Computed values

bond scission of adsorbed SiI$_3$CH$_3$ that gives SiI$_2$CH$_3$* and I* on molybdenum (110) by optB88-vdW//rev-vdW-DF2 (remark: the same calculation in rev-vdW-DF2 missed its lab check; it probably has a faster way to split; no saddle, as the path falls straight to the products; a reactant or product has no intact minimum; further bonds break past the saddle) → apparent activation energy along the proposed path, relative to the reactant in the gas phase -1.13 eV
the reaction Rh(Me-amd)(CO)2* → Rh(CO)2* + Me-amd* on Rh(111) precovered with 11.4 Al per nm², 1.57 nm² cell, Me-amd: N,N'-dimethylacetamidinate by optB88-vdW//rev-vdW-DF2 (remark: the same calculation in rev-vdW-DF2 missed its lab check on clean surfaces' barriers; the layer has a lower arrangement that the search missed; the surface itself rearranges; the search may have missed a lower arrangement of the layer; no saddle, as the path falls straight to the products; the top lies below the separated reactants or products) → apparent activation energy along the proposed path, relative to the reactant in the gas phase -3.87 eV